Computed values

rev-vdW-DF2 gives the reaction NbH3Cp2* → NbH3(Cp)* + (Cp)* on Si-terminated NbSi2(10-12) a Nb–C distance in the transition state, breaking bond of 2.73 Å, an absolute value of the transition-state imaginary frequency, frozen slab of 38 cm⁻¹, a net Bader charge of the adsorbate at the transition state of -1.30 e and a ΔZPE‡ (forward) of -0.08 eV.
HSE06 ΔSCF on r2SCAN+rVV10 geometries gives an I atom (bonded to 2 Zr of the surface) of reacted SiH2I2 (split into H2ISi (on O and Zr) and I (on Zr)) on clean monoclinic ZrO₂(1̄11) surface (0.75 nm⁻² coverage) (remark: its lab check passed, but had no case like this; other products may be lower) an I 3d5/2 binding energy (referenced to the vacuum level of the adsorbate-free surface, calibrated to one measured line) of 624.02 eV.
RPBE on rescaled r2SCAN geometries gives an unsupported nanowire of diameter 0.56 nm with its axis along [111], made of Ag (space group Fm3̄m) (periodic cell of 10 atoms, current parallel to the wire, at 300 K) (remark: not checked against measurements; partly reconstructed from the ideal cut) a ballistic quantum conductance at ΔEF = -0.2 eV of 3.00 G₀, a ballistic quantum conductance at ΔEF = -0.1 eV of 3.00 G₀, a ballistic quantum conductance at ΔEF = +0.1 eV of 2.99 G₀ and a ballistic quantum conductance at ΔEF = +0.2 eV of 2.80 G₀.
r2SCAN predicts that amorphous Ru₈₀P₂₀ with one Ru atom replaced by Al (site-averaged) (remark: this method missed its lab check; a learned potential made the glass; sites were chosen for an easy hop of the host's atom) has an activation energy of the vacancy hop relative to that of Ru itself (difference in barriers minus vacancy binding) of -0.65 eV.
ωB97M-V//ωB97X-D3(BJ) gives the TaHCl₂ + H⁺ + 2e⁻ channel in the electron ionization of gas-phase TaH₂Cl₂ (remark: not checked against measurements) a thermochemical reaction threshold ΔE(0 K) of 16.46 eV.
ωB97X-D3(BJ) gives the transition state for formation of CH₃SiCl(CH₃)SiH₃ and SiH₃CH₃ from SiCl(CH₃)₃ and Si₂H₆ by homogeneous vapor-phase silylation (via the spin-singlet route) a magnitude of the imaginary vibrational frequency of 310 cm⁻¹, a length of the additional Si–Si bond between the two reactants of 2.48 Å, a Si–Si Mayer bond order (additional bond between the reactants) of 0.48, a d(Cl–Si) of the additional bond between the reactants of 2.85 Å, a Mayer bond order of the extra chlorine–silicon bond connecting the two reactant fragments of 0.15 and a total Hirshfeld charge of the reactant 1 fragment of -0.09 e.
harmonic transition-state theory on rev-vdW-DF2 predicts that the surface reaction AlH(CH₃)₂Cl(a) → AlH(CH₃)Cl(a) + CH₃(a) over Al-terminated TiAl(110) (γ phase) (remark: this method missed its lab check on barriers; a bond is so stretched that an adsorbate may be little more than its pieces; a lower path, on which other bonds change too, may exist; further bonds break past the saddle) has a log₁₀ of the forward rate constant kf (s⁻¹) at 200 °C of 9.3, a log₁₀ of the forward rate constant kf (s⁻¹) at 300 °C of 9.9 and a log₁₀ of the forward rate constant kf (s⁻¹) at 400 °C of 10.3.
B3LYP-D4/C-PCM gives the first intermediate in the cleavage of the Al–Sb bond of the AlSb cluster model Al(OH)₂(H₂O)-SbH₂ by H₃PO₄ in aqueous solution (3 further explicit waters, etchant at 1 mol/L, a path on which the metal first binds the new group; at this point: with the bond whole and a new group other than water on the metal) an Al–Sb distance to the leaving group of 2.693 Å.
HSE06 on r2SCAN+rVV10 geometries gives polar orthorhombic (Pca21) HfO2 with La on 6.25% of the cation sites, Ce on 3.12% of the cation sites and compensating vacancies on 1.56% of the O sites (stress-free, one quasi-random Hf29La2CeO63 cell) (remark: not checked against measurements) a calculated band-gap energy (counting any defect levels) of 4.0 eV.
HSE06 on r2SCAN geometries predicts that an O atom (bonded to 4 In; 2.57 Å from the defect) at an O vacancy (charge +2; the missing O was bonded to 4 In; nearest metals In at 2.3 Å, In at 2.4 Å, In at 2.5 Å, In at 2.6 Å and In at 3.6 Å) in amorphous In-Ga-Zn oxide (In:Ga:Zn = 3:1:1) (remark: such values missed their lab check; a learned potential made the glass) has a ¹⁷O NMR quadrupolar coupling parameter C_Q of -2.32 MHz.
rev-vdW-DF2 gives WO₂Br(ads) → WO₂(ads) + Br(ads) on the W(110) surface (remark: this method puts whole depositions too far uphill) a ΔE_rxn (species adsorbed separately) of -0.68 eV.
r2SCAN gives H interstitial near Si₃N₄ on both polar faces of GaN (5.4 Å into the GaN from interface 2, the N face, (000-1), of GaN against Si3N4, bonded to 1 Ga + 1 N at charge +1, bonded to 3 Ga at charge -1) (remark: one site in one model; the H stays a proton, with its electrons on the stack's own atoms; the same calculation in HSE06 missed its lab check) an effective correlation energy U for defect charge q = 0 of -1.51 eV.
HSE06 on r2SCAN geometries gives an O atom (bonded to 1 Ga and 2 Zn; 2.83 Å from the defect) at an O vacancy holding one H (charge +1; as H on metal; the missing O was bonded to 2 In and 1 Ga; nearest metals Ga at 2.0 Å, In at 2.1 Å, In at 2.7 Å, Ga at 3.0 Å and Zn at 3.3 Å) in underdense amorphous InGaZnO₄ of density 5.53 g/cm³ (remark: such values missed their lab check; a learned potential made the glass) a ¹⁷O NMR quadrupolar coupling parameter C_Q of 5.28 MHz.
one-shot HSE06 on r2SCAN+rVV10 orbitals and geometries predicts that an isolated slab with 8 metal-atom layers built from bulk ferroelectric Pca21 Hf₀.₅Zr₀.₅O₂ in the (111) orientation (polarization along the c axis, alternating Hf/Zr layers, bare surfaces) (remark: not checked against measurements; the k-mesh can miss a band edge) has an ionization potential of the positively poled surface of 4.84 eV, an IP on the negative side of the polarization of 7.95 eV, an EA (positive polar face) of 2.03 eV, an electron affinity of the negative polar surface of 5.14 eV and a calculated band-gap energy (counting any surface states) of 2.8 eV.
optB88-vdW//rev-vdW-DF2 predicts that the Ir(CO)₄ adsorbate on Ir(111) (remark: the same calculation in rev-vdW-DF2 missed its lab check; a ligand is bound by another atom than usual; some starts fell apart, so it may be short-lived) has a formation energy w.r.t. Ir(s) + CH₄(g) + H₂O(g) + H₂(g) of 4.72 eV.
PBEsol gives BaCu₂Ga (space group R3̄m) (relaxed using the r2SCAN functional) a resistivity–mean free path product for transport along a, constant-λ approximation of 10.8 ×10⁻¹⁶ Ω m², a product of bulk resistivity and electron mean free path for current along c, with constant mean free path of 38.5 ×10⁻¹⁶ Ω m² and a ρλ (constant λ, from direction-averaged σ) of 14.2 ×10⁻¹⁶ Ω m².